Relaxed structures from a DFT study of O on C's site at the intrinsic stacking fault on (111) in C (Fd-3m)

They can include metastable forms, forms that only their symmetry keeps from distorting, and reference structures, such as a clean host or a free molecule. Many lattices were held, and may come from another functional. Learned potentials proposed many of the starting structures, and made any amorphous part.

A periodic cell with the fault and a point defect at one site (263 C and 1 O atoms), relaxed in r2SCAN:
264
Lattice="7.5537 -4.3611 0 0 8.7223 0 0 0 22.6721" pbc="T T T"
C 7.549 -4.358 1.515
C 3.772 -2.177 1.514
C 6.29 -2.177 1.514
C 2.512 0.004 1.513
C 5.031 0.004 1.514
C 7.549 0.004 1.514
C 1.254 2.184 1.515
C 3.772 2.184 1.514
C 6.29 2.184 1.514
C 2.513 4.365 1.515
C 5.031 4.364 1.514
C 1.254 6.545 1.514
C 5.03 -2.904 2.028
C 7.548 -2.904 2.029
C 1.253 -0.723 2.028
C 3.77 -0.722 2.026
C 6.289 -0.723 2.028
C 2.512 1.458 2.028
C 5.03 1.457 2.028
C 7.548 1.458 2.029
C 1.254 3.638 2.029
C 3.771 3.638 2.029
C 6.289 3.638 2.029
C 2.512 5.819 2.028
C 5.027 -2.902 3.569
C 7.546 -2.903 3.571
C 1.251 -0.721 3.57
C 3.767 -0.721 3.567
C 6.287 -0.721 3.569
C 2.51 1.459 3.57
C 5.028 1.458 3.57
C 7.547 1.459 3.571
C 1.252 3.639 3.571
C 3.769 3.638 3.571
C 6.287 3.639 3.571
C 2.51 5.82 3.571
C 6.286 -3.63 4.084
C 2.509 -1.447 4.084
C 5.023 -1.446 4.077
C 7.546 -1.448 4.084
C 1.251 0.732 4.086
C 3.767 0.732 4.084
C 6.287 0.732 4.084
C 2.509 2.912 4.085
C 5.027 2.912 4.085
C 7.546 2.913 4.085
C 1.251 5.094 4.085
C 3.769 5.093 4.084
C 6.283 -3.626 5.625
C 2.507 -1.447 5.627
C 5.02 -1.444 5.613
C 7.541 -1.447 5.625
C 1.248 0.733 5.63
C 3.766 0.733 5.627
C 6.286 0.734 5.625
C 2.506 2.912 5.628
C 5.026 2.912 5.628
C 7.545 2.916 5.628
C 1.25 5.095 5.628
C 3.767 5.093 5.625
C 7.544 -4.353 6.146
C 6.27 -2.166 6.123
C 2.507 0.007 6.145
C 5.025 0.008 6.136
C 7.545 0.007 6.14
C 1.247 2.185 6.146
C 3.764 2.184 6.143
C 6.287 2.188 6.14
C 2.508 4.365 6.14
C 5.026 4.366 6.14
C 3.765 6.548 6.136
C 1.249 6.552 6.143
C 6.269 -2.165 7.648
C 7.541 -4.341 7.693
C 2.512 0.004 7.692
C 5.029 0.009 7.677
C 7.545 0.006 7.681
C 1.235 2.181 7.693
C 3.768 2.185 7.69
C 6.289 2.19 7.681
C 2.507 4.362 7.681
C 5.026 4.366 7.681
C 1.251 6.548 7.69
C 3.766 6.544 7.677
C 7.506 -2.879 8.198
C 1.255 -0.704 8.215
C 3.775 -0.725 8.196
C 6.282 -0.714 8.188
C 2.496 1.447 8.215
C 5.034 1.462 8.195
C 7.548 1.461 8.197
C 1.25 3.634 8.198
C 3.768 3.636 8.197
C 6.29 3.643 8.198
C 2.51 5.813 8.195
C 5.019 5.82 8.188
C 7.361 -2.796 9.652
C 3.789 -0.734 9.735
C 6.284 -0.693 9.734
C 2.615 1.463 9.744
C 5.061 1.468 9.736
C 1.242 3.624 9.734
C 3.775 3.629 9.736
C 6.295 3.654 9.734
C 0.004 5.82 9.736
C 2.518 5.786 9.736
C 5.001 5.808 9.734
C 1.299 7.907 9.744
C 6.276 -3.605 10.228
C 7.52 -1.452 10.228
C 5.034 -1.453 10.252
C 3.829 0.731 10.257
C 6.297 0.748 10.252
C 2.504 2.891 10.265
C 5.042 2.914 10.253
C 1.256 5.079 10.253
C 3.759 5.076 10.253
C 2.541 7.222 10.257
C 0.008 7.289 10.265
O 1.587 0.538 10.425
C 6.302 -3.633 11.797
C 5.043 -1.458 11.816
C 3.803 0.724 11.825
C 6.305 0.727 11.817
C 0.003 2.9 11.797
C 2.522 2.9 11.823
C 5.045 2.906 11.818
C 1.265 5.081 11.818
C 3.782 5.079 11.817
C 2.534 7.248 11.825
C 0.009 7.269 11.823
C 1.315 0.695 11.89
C 5.047 -2.911 12.336
C 3.791 -0.735 12.342
C 6.304 -0.734 12.336
C 0.017 1.444 12.297
C 5.053 1.451 12.346
C 1.26 3.626 12.334
C 3.785 3.629 12.341
C 6.303 3.638 12.334
C 0.009 5.811 12.341
C 2.529 5.802 12.346
C 2.549 1.449 12.361
C 1.279 7.971 12.361
C 5.045 -2.912 13.901
C 3.787 -0.733 13.907
C 6.303 -0.732 13.901
C 0.015 1.446 13.892
C 2.535 1.45 13.918
C 5.049 1.45 13.908
C 1.265 3.628 13.901
C 3.786 3.629 13.905
C 6.304 3.632 13.901
C 0.009 5.81 13.905
C 2.528 5.806 13.908
C 1.271 7.983 13.918
C 6.305 -3.638 14.416
C 5.046 -1.459 14.422
C 1.27 0.721 14.425
C 3.79 0.722 14.429
C 6.305 0.721 14.423
C 0.009 2.901 14.415
C 2.527 2.905 14.425
C 5.046 2.904 14.423
C 1.267 5.082 14.423
C 3.787 5.083 14.423
C 0.007 7.263 14.425
C 2.529 7.26 14.429
C 6.303 -3.637 15.96
C 2.526 -1.459 15.966
C 5.043 -1.458 15.963
C 1.266 0.723 15.965
C 3.786 0.723 15.966
C 6.302 0.723 15.963
C 0.007 2.902 15.96
C 2.525 2.905 15.965
C 5.043 2.905 15.963
C 1.265 5.083 15.963
C 3.785 5.084 15.963
C 0.006 7.265 15.965
C 3.784 -2.185 16.479
C 6.302 -2.184 16.476
C 0.006 -0.003 16.477
C 2.525 -0.004 16.479
C 5.043 -0.004 16.479
C 1.265 2.177 16.477
C 3.784 2.178 16.478
C 6.301 2.177 16.478
C 0.006 4.357 16.476
C 2.524 4.358 16.478
C 5.043 4.358 16.476
C 1.265 6.538 16.478
C 3.782 -2.183 18.02
C 6.299 -2.183 18.019
C 0.004 -0.002 18.019
C 2.522 -0.002 18.02
C 5.041 -0.002 18.02
C 1.263 2.179 18.019
C 3.781 2.179 18.019
C 6.299 2.178 18.019
C 0.004 4.358 18.019
C 2.522 4.359 18.02
C 5.041 4.359 18.019
C 1.263 6.539 18.02
C 5.04 -2.909 18.533
C 1.262 -0.729 18.533
C 3.781 -0.729 18.534
C 6.299 -0.729 18.533
C 0.003 1.452 18.533
C 2.521 1.452 18.533
C 5.039 1.452 18.533
C 1.262 3.633 18.533
C 3.781 3.633 18.533
C 6.298 3.633 18.533
C 0.003 5.813 18.533
C 2.521 5.813 18.534
C 5.037 -2.908 20.075
C 1.26 -0.727 20.075
C 3.778 -0.727 20.075
C 6.296 -0.727 20.075
C 0.001 1.454 20.075
C 2.519 1.454 20.075
C 5.037 1.453 20.075
C 1.26 3.634 20.075
C 3.778 3.634 20.075
C 6.296 3.634 20.075
C 0.001 5.814 20.075
C 2.519 5.815 20.075
C 6.295 -3.634 20.589
C 2.518 -1.454 20.589
C 5.036 -1.454 20.589
C 1.259 0.727 20.589
C 3.777 0.727 20.589
C 6.295 0.727 20.589
C 0.001 2.908 20.589
C 2.518 2.908 20.589
C 5.036 2.908 20.589
C 1.26 5.088 20.589
C 3.778 5.088 20.589
C 0 7.269 20.589
C 6.293 -3.633 22.131
C 2.516 -1.452 22.131
C 5.034 -1.452 22.131
C 7.552 -1.452 22.131
C 1.257 0.729 22.131
C 3.775 0.729 22.131
C 6.293 0.728 22.131
C 2.516 2.909 22.131
C 5.034 2.909 22.131
C 7.552 2.909 22.131
C 1.257 5.09 22.131
C 3.775 5.09 22.131
C 7.551 -4.359 22.645
C 3.774 -2.179 22.645
C 6.292 -2.179 22.645
C 2.515 0.002 22.644
C 5.033 0.002 22.645
C 7.551 0.002 22.645
C 1.256 2.183 22.645
C 3.774 2.183 22.645
C 6.292 2.182 22.645
C 2.515 4.363 22.645
C 5.033 4.363 22.645
C 1.256 6.544 22.645

A periodic cell with the fault and a point defect at one site (263 C and 1 O atoms), relaxed in r2SCAN:
264
Lattice="7.5537 -4.3611 0 0 8.7223 0 0 0 22.6721" pbc="T T T"
C 6.285 -2.186 1.512
C 2.509 -0.005 1.513
C 5.026 -0.004 1.511
C 7.545 -0.005 1.512
C 1.251 2.175 1.513
C 3.768 2.175 1.514
C 6.285 2.175 1.514
C 2.51 4.354 1.511
C 5.027 4.355 1.514
C 7.544 4.355 1.513
C 1.25 6.536 1.512
C 3.768 6.536 1.512
C 7.544 -2.914 2.026
C 3.767 -0.731 2.026
C 6.283 -0.731 2.023
C 2.509 1.448 2.029
C 5.025 1.448 2.028
C 7.544 1.448 2.026
C 1.25 3.627 2.026
C 3.767 3.627 2.028
C 6.284 3.627 2.028
C 2.509 5.806 2.022
C 5.026 5.809 2.026
C 1.249 7.989 2.026
C 7.541 -2.914 3.565
C 3.764 -0.734 3.568
C 6.279 -0.731 3.56
C 2.506 1.446 3.573
C 5.022 1.447 3.572
C 7.542 1.447 3.567
C 1.246 3.626 3.568
C 3.764 3.625 3.572
C 6.282 3.626 3.572
C 2.507 5.802 3.56
C 5.024 5.807 3.567
C 1.247 7.987 3.565
C 5.022 -1.459 4.079
C 7.533 -1.457 4.069
C 1.247 0.719 4.084
C 3.763 0.721 4.091
C 6.281 0.722 4.081
C 2.506 2.898 4.091
C 5.02 2.898 4.09
C 7.542 2.9 4.081
C 1.247 5.078 4.079
C 3.766 5.078 4.081
C 6.283 5.081 4.081
C 2.505 7.251 4.069
C 5.021 -1.461 5.621
C 7.525 -1.454 5.599
C 1.246 0.719 5.625
C 3.759 0.715 5.641
C 6.281 0.723 5.623
C 2.499 2.897 5.642
C 5.02 2.898 5.64
C 7.541 2.901 5.622
C 1.246 5.078 5.621
C 3.767 5.077 5.622
C 6.283 5.08 5.622
C 2.503 7.243 5.599
C 6.276 -2.186 6.132
C 2.503 -0.029 6.135
C 5.024 -0.005 6.142
C 7.537 -0.003 6.132
C 1.226 2.181 6.135
C 6.285 2.175 6.141
C 2.508 4.353 6.142
C 5.027 4.355 6.141
C 7.544 4.355 6.137
C 1.245 6.527 6.131
C 3.767 6.528 6.132
C 3.749 2.164 6.176
C 2.509 -0.245 7.589
C 1.042 2.295 7.589
C 6.264 -2.183 7.677
C 0.001 0 7.677
C 5.026 -0.001 7.682
C 7.532 0.017 7.68
C 3.859 2.228 7.732
C 6.306 2.183 7.685
C 2.512 4.352 7.682
C 5.044 4.369 7.685
C 1.242 6.515 7.677
C 3.78 6.514 7.68
C 7.54 -2.897 8.179
C 3.768 -0.749 8.184
C 6.283 -0.725 8.195
C 5.065 1.458 8.21
C 7.546 1.452 8.194
C 1.235 3.637 8.184
C 6.302 3.638 8.195
C 3.796 3.656 8.21
C 2.514 5.803 8.195
C 5.031 5.809 8.194
C 1.262 7.977 8.179
O 2.715 1.567 8.366
C 5.047 -2.9 9.737
C 1.279 -0.718 9.722
C 3.782 -0.723 9.734
C 6.302 -0.721 9.737
C 0.019 1.466 9.722
C 1.265 3.636 9.734
C 6.309 3.642 9.737
C 0.012 5.82 9.737
C 2.526 5.817 9.737
C 2.595 1.497 9.816
C 5.062 1.46 9.751
C 3.796 3.654 9.751
C 1.29 0.745 10.224
C 6.312 -3.626 10.252
C 2.529 -1.448 10.253
C 5.045 -1.447 10.254
C 3.812 0.731 10.282
C 6.313 0.733 10.262
C 0.011 2.913 10.253
C 2.539 2.935 10.282
C 5.054 2.918 10.264
C 1.269 5.092 10.254
C 3.791 5.1 10.262
C 0.016 7.279 10.252
C 6.309 -3.627 11.817
C 2.529 -1.447 11.818
C 5.048 -1.448 11.821
C 1.278 0.737 11.81
C 3.8 0.729 11.835
C 6.311 0.733 11.824
C 0.012 2.913 11.818
C 2.532 2.925 11.835
C 5.05 2.915 11.826
C 1.27 5.095 11.821
C 3.79 5.098 11.824
C 0.014 7.277 11.817
C 5.05 -2.9 12.343
C 1.273 -0.718 12.336
C 3.79 -0.723 12.347
C 6.307 -0.722 12.343
C 0.015 1.46 12.336
C 2.534 1.462 12.346
C 1.269 3.643 12.347
C 6.309 3.642 12.342
C 0.014 5.822 12.343
C 2.529 5.822 12.343
C 5.053 1.46 12.35
C 3.791 3.645 12.35
C 5.047 -2.902 13.906
C 1.269 -0.72 13.903
C 3.787 -0.724 13.908
C 6.304 -0.722 13.907
C 0.012 1.458 13.903
C 2.528 1.459 13.908
C 5.047 1.459 13.91
C 1.267 3.641 13.908
C 3.788 3.641 13.91
C 6.306 3.64 13.906
C 0.01 5.821 13.906
C 2.527 5.82 13.907
C 6.305 -3.629 14.423
C 2.526 -1.449 14.424
C 5.045 -1.45 14.425
C 1.268 0.732 14.423
C 3.786 0.731 14.426
C 6.305 0.731 14.426
C 0.009 2.912 14.424
C 2.527 2.913 14.426
C 5.046 2.913 14.426
C 1.268 5.093 14.426
C 3.786 5.094 14.426
C 0.01 7.274 14.423
C 6.302 -3.631 15.964
C 2.524 -1.45 15.964
C 5.042 -1.451 15.965
C 1.265 0.73 15.964
C 3.783 0.73 15.965
C 6.302 0.73 15.965
C 0.006 2.91 15.964
C 2.524 2.911 15.965
C 5.043 2.911 15.965
C 1.265 5.092 15.965
C 3.783 5.092 15.965
C 0.007 7.272 15.964
C 3.782 -2.178 16.479
C 6.3 -2.178 16.478
C 0.006 0.003 16.478
C 2.523 0.003 16.478
C 5.041 0.003 16.479
C 1.264 2.183 16.478
C 3.782 2.183 16.479
C 6.301 2.183 16.478
C 0.005 4.364 16.479
C 2.523 4.364 16.479
C 5.041 4.364 16.478
C 1.264 6.545 16.479
C 3.779 -2.179 18.02
C 6.297 -2.18 18.02
C 0.002 0.001 18.02
C 2.52 0.001 18.02
C 5.038 0.001 18.02
C 1.261 2.181 18.02
C 3.779 2.182 18.02
C 6.297 2.182 18.02
C 0.002 4.362 18.02
C 2.52 4.362 18.02
C 5.038 4.362 18.02
C 1.261 6.543 18.02
C 5.037 -2.907 18.533
C 1.26 -0.726 18.534
C 3.778 -0.726 18.533
C 6.296 -0.726 18.534
C 0.001 1.454 18.534
C 2.519 1.454 18.533
C 5.037 1.454 18.533
C 1.26 3.635 18.533
C 3.778 3.635 18.533
C 6.296 3.635 18.533
C 0.002 5.815 18.533
C 2.519 5.815 18.534
C 7.552 -2.909 20.075
C 3.775 -0.728 20.075
C 6.293 -0.728 20.075
C 2.516 1.452 20.075
C 5.034 1.452 20.075
C 7.552 1.452 20.075
C 1.258 3.633 20.075
C 3.775 3.633 20.075
C 6.293 3.633 20.075
C 2.516 5.814 20.075
C 5.034 5.814 20.075
C 1.257 7.994 20.075
C 5.033 -1.455 20.588
C 7.551 -1.456 20.589
C 1.256 0.725 20.589
C 3.774 0.725 20.588
C 6.292 0.725 20.589
C 2.516 2.905 20.588
C 5.033 2.906 20.589
C 7.551 2.905 20.589
C 1.257 5.086 20.588
C 3.775 5.086 20.588
C 6.292 5.086 20.589
C 2.515 7.267 20.589
C 5.03 -1.457 22.129
C 7.548 -1.457 22.13
C 1.253 0.723 22.13
C 3.771 0.724 22.129
C 6.289 0.724 22.13
C 2.513 2.903 22.129
C 5.03 2.904 22.13
C 7.548 2.904 22.13
C 1.254 5.084 22.129
C 3.772 5.084 22.13
C 6.289 5.084 22.13
C 2.513 7.265 22.13
C 6.288 -2.185 22.643
C 2.512 -0.004 22.644
C 5.029 -0.003 22.643
C 7.548 -0.004 22.643
C 1.253 2.176 22.644
C 3.771 2.176 22.644
C 6.288 2.177 22.644
C 2.512 4.356 22.643
C 5.029 4.357 22.644
C 7.547 4.357 22.644
C 1.253 6.537 22.643
C 3.771 6.538 22.643

A periodic cell with the fault and a point defect at one site (263 C and 1 O atoms), relaxed in r2SCAN:
264
Lattice="7.5537 -4.3611 0 0 8.7223 0 0 0 22.6721" pbc="T T T"
C 3.779 -2.18 1.515
C 6.297 -2.18 1.515
C 0.002 0 1.515
C 2.52 0.001 1.515
C 5.038 0 1.515
C 1.261 2.181 1.515
C 3.779 2.181 1.515
C 6.297 2.181 1.515
C 0.002 4.361 1.515
C 2.52 4.362 1.515
C 5.038 4.362 1.515
C 1.261 6.542 1.515
C 5.037 -2.907 2.029
C 1.26 -0.727 2.029
C 3.778 -0.727 2.029
C 6.296 -0.727 2.029
C 0.002 1.454 2.029
C 2.52 1.454 2.029
C 5.037 1.454 2.029
C 1.261 3.634 2.029
C 3.778 3.634 2.03
C 6.296 3.634 2.029
C 0.001 5.815 2.029
C 2.52 5.815 2.029
C 5.036 -2.908 3.571
C 1.259 -0.727 3.571
C 3.777 -0.727 3.571
C 6.295 -0.727 3.571
C 0 1.453 3.571
C 2.518 1.453 3.571
C 5.036 1.453 3.572
C 1.26 3.633 3.571
C 3.777 3.634 3.572
C 6.295 3.633 3.571
C 0 5.814 3.571
C 2.518 5.814 3.571
C 2.518 -1.454 4.085
C 5.035 -1.454 4.085
C 1.259 0.726 4.085
C 3.777 0.726 4.086
C 6.295 0.726 4.085
C 0 2.906 4.085
C 2.518 2.906 4.086
C 5.035 2.906 4.086
C 1.259 5.086 4.084
C 3.777 5.087 4.085
C 6.294 5.087 4.084
C 0 7.267 4.084
C 5.034 -1.454 5.626
C 7.553 -1.455 5.627
C 1.258 0.725 5.627
C 3.776 0.726 5.629
C 6.294 0.725 5.628
C 2.517 2.906 5.629
C 5.034 2.905 5.629
C 7.552 2.905 5.625
C 1.258 5.085 5.626
C 3.776 5.087 5.628
C 6.293 5.086 5.625
C 2.517 7.267 5.627
C 6.292 -2.181 6.138
C 2.517 -0.001 6.142
C 5.034 -0.001 6.142
C 1.258 2.179 6.142
C 3.774 2.178 6.145
C 6.293 2.178 6.141
C -0.001 4.358 6.141
C 2.517 4.359 6.142
C 5.034 4.359 6.141
C 7.551 4.359 6.138
C 1.258 6.538 6.138
C 3.775 6.541 6.141
C 6.289 -2.181 7.677
C 2.516 -0.003 7.685
C 5.034 -0.001 7.685
C 1.256 2.179 7.685
C 3.774 2.178 7.691
C 6.292 2.177 7.683
C -0.001 4.357 7.683
C 2.517 4.358 7.685
C 5.033 4.359 7.683
C 7.549 4.357 7.676
C 1.256 6.535 7.677
C 3.774 6.541 7.683
C 7.544 -2.908 8.184
C 3.775 -0.726 8.201
C 6.293 -0.729 8.197
C 2.51 1.448 8.208
C 7.552 1.448 8.195
C 5.034 1.452 8.201
C 1.26 3.631 8.201
C 3.775 3.632 8.202
C 6.292 3.631 8.196
C 2.516 5.813 8.197
C 5.031 5.814 8.195
C 1.255 7.986 8.184
C 7.535 -2.91 9.722
C 3.777 -0.721 9.745
C 6.295 -0.73 9.738
C 7.553 1.445 9.734
C 5.033 1.452 9.742
C 1.265 3.629 9.745
C 3.776 3.631 9.742
C 6.289 3.63 9.737
C 2.516 5.815 9.738
C 5.029 5.816 9.734
C 1.248 7.979 9.721
C 2.509 1.447 9.775
C 1.22 0.703 10.169
C 2.516 -1.451 10.254
C 5.034 -1.452 10.258
C 3.778 0.732 10.276
C 6.299 0.721 10.257
C 0.003 2.902 10.254
C 2.524 2.904 10.276
C 5.037 2.907 10.259
C 7.547 2.893 10.251
C 1.261 5.084 10.258
C 3.775 5.093 10.257
C 6.28 5.088 10.252
O 1.008 0.58 11.7
C 2.515 -1.434 11.812
C 5.038 -1.443 11.822
C 6.324 0.718 11.82
C 3.81 0.756 11.845
C 0.017 2.893 11.813
C 2.56 2.92 11.845
C 5.047 2.912 11.821
C 7.54 2.869 11.818
C 1.27 5.083 11.822
C 3.785 5.116 11.821
C 6.256 5.094 11.818
C 5.02 -2.889 12.343
C 7.457 -2.891 12.344
C 3.783 -0.705 12.348
C 6.303 -0.729 12.343
C 5.084 1.446 12.343
C 1.282 3.627 12.348
C 6.291 3.631 12.343
C 3.795 3.678 12.343
C 0.009 5.79 12.343
C 2.521 5.822 12.343
C 1.226 7.902 12.343
C 2.771 1.599 12.451
C 5.038 -2.899 13.908
C 1.261 -0.723 13.89
C 3.785 -0.717 13.908
C 6.304 -0.724 13.906
C 0.005 1.452 13.89
C 2.575 1.486 13.89
C 5.056 1.453 13.907
C 1.272 3.635 13.908
C 6.298 3.635 13.906
C 3.787 3.651 13.907
C 0.009 5.811 13.908
C 2.526 5.82 13.906
C 6.299 -3.633 14.421
C 2.526 -1.447 14.418
C 5.043 -1.448 14.425
C 1.272 0.733 14.399
C 3.796 0.732 14.438
C 6.307 0.729 14.428
C 0.011 2.91 14.418
C 2.533 2.92 14.438
C 5.043 2.911 14.424
C 1.268 5.09 14.425
C 3.786 5.096 14.428
C 0.004 7.27 14.421
C 6.302 -3.631 15.962
C 2.523 -1.447 15.96
C 5.044 -1.449 15.965
C 1.264 0.729 15.953
C 3.79 0.729 15.969
C 6.305 0.729 15.967
C 0.009 2.907 15.96
C 2.527 2.916 15.969
C 5.043 2.911 15.964
C 1.267 5.091 15.965
C 3.784 5.094 15.967
C 0.007 7.272 15.962
C 3.783 -2.175 16.478
C 6.302 -2.178 16.477
C 0.007 0.004 16.476
C 2.525 0.004 16.473
C 5.045 0.003 16.483
C 1.267 2.183 16.473
C 3.785 2.185 16.481
C 6.302 2.184 16.478
C 0.009 4.363 16.478
C 2.526 4.367 16.483
C 5.043 4.365 16.478
C 1.266 6.546 16.477
C 3.782 -2.176 18.02
C 6.301 -2.178 18.019
C 0.006 0.003 18.019
C 2.523 0.004 18.017
C 5.044 0.002 18.022
C 1.265 2.182 18.017
C 3.784 2.184 18.021
C 6.301 2.184 18.02
C 0.007 4.363 18.02
C 2.524 4.366 18.022
C 5.042 4.365 18.02
C 1.265 6.545 18.019
C 5.042 -2.904 18.533
C 1.265 -0.724 18.533
C 3.783 -0.723 18.534
C 6.302 -0.725 18.535
C 0.006 1.456 18.533
C 2.524 1.456 18.533
C 5.042 1.457 18.535
C 1.265 3.637 18.534
C 3.783 3.638 18.535
C 6.301 3.637 18.534
C 0.006 5.817 18.533
C 2.524 5.819 18.535
C 5.041 -2.905 20.075
C 1.264 -0.724 20.075
C 3.781 -0.724 20.076
C 6.3 -0.725 20.076
C 0.005 1.456 20.075
C 2.523 1.456 20.075
C 5.041 1.456 20.076
C 1.264 3.636 20.076
C 3.782 3.637 20.076
C 6.3 3.637 20.076
C 0.005 5.817 20.075
C 2.523 5.818 20.076
C 6.299 -3.632 20.589
C 2.522 -1.451 20.59
C 5.04 -1.451 20.59
C 1.264 0.729 20.59
C 3.781 0.729 20.59
C 6.3 0.729 20.59
C 0.005 2.909 20.59
C 2.523 2.909 20.59
C 5.041 2.91 20.59
C 1.264 5.09 20.59
C 3.781 5.09 20.59
C 0.005 7.271 20.589
C 6.298 -3.633 22.131
C 2.521 -1.452 22.132
C 5.039 -1.452 22.132
C 1.262 0.728 22.131
C 3.78 0.728 22.132
C 6.298 0.728 22.132
C 0.004 2.909 22.132
C 2.522 2.909 22.132
C 5.039 2.909 22.132
C 1.262 5.089 22.132
C 3.78 5.09 22.132
C 0.004 7.27 22.131
C 3.78 -2.179 22.646
C 6.298 -2.179 22.646
C 0.003 0.001 22.645
C 2.521 0.001 22.646
C 5.039 0.001 22.645
C 1.262 2.182 22.646
C 3.78 2.182 22.646
C 6.298 2.182 22.646
C 0.003 4.362 22.646
C 2.521 4.362 22.645
C 5.039 4.362 22.646
C 1.262 6.543 22.646
